First-principles data

Task: estimate the PBEsol result for monoclinic RuNiGe2 (P21).
Answer: minimum interatomic distance 2.409 Å

Q: What does r2SCAN give for the trigonal MnCo2 (0001) surface (P-3m1) (5.9 Å slab) (remark: doubtful)?
A: The work function φ is 4.8 eV.